Simulation summary

hybrid DFT (HSE06) predicts that the (100) face of Ga3Al2Sb5 (C2) (film thickness 19.4 Å) has a conduction band minimum below the vacuum level of 4.11 eV.

PET-MAD-S 1.6 (machine-learned potential) predicts that Rh3Pt7 (C2/m) (remark: without LO-TO splitting) has an ω_max(Γ) of 203 cm^-1.

r2SCAN+D3(BJ) gives neutral H at an interstitial site in Sr2Ag3In6 (P31m) (33 atoms per supercell, pure elements as reference) (remark: doubtful: it includes the strain energy of another functional's geometry) a defect formation energy of 0.30 eV.

DFT (r2SCAN) gives an Al dopant on a Ga site (site 2 of 2) in MnGa2O4 (I-4) (1 in every 10 substituted) (remark: doubtful) a ΔE_sub of -3.03 eV.

DFT (r2SCAN) predicts that an As dopant on a C site in YAlCO (R-3m) (1 in every 8 substituted) (remark: doubtful) has a ΔE_sub of -0.53 eV.

SOGGA predicts that Hf2CBi (P63/mmc) (remark: doubtful: it includes the strain energy of another functional's geometry) has a formation enthalpy of -0.69 eV atom⁻¹.

DFT (PBEsol) gives the (110) face of Mn2CoZn (P4mm) (film thickness 4.0 Å) an E_surf of 2.43 J/m².

DFT (PBEsol) gives BaBrI (P-62m) an atomic volume of 35.5 Å³ per atom.

BEEF-vdW predicts that ScNiGa2 (Cmcm) (remark: doubtful: it includes the strain energy of another functional's geometry) has a formation enthalpy of -0.61 eV atom⁻¹.

DFT (r2SCAN) predicts that MgCdSe2 (P3m1) has a cell length a of 4.282 Å and a cell length c of 20.85 Å.

DFT (r2SCAN) predicts that a neutral Ca vacancy in PbFCl-type CaHCl (48 atoms per supercell, pure elements as reference) has a defect formation energy of 8.42 eV.

DFT (r2SCAN) gives CaPb2Te3 (Immm) an atomic volume of 34.3 Å³ per atom.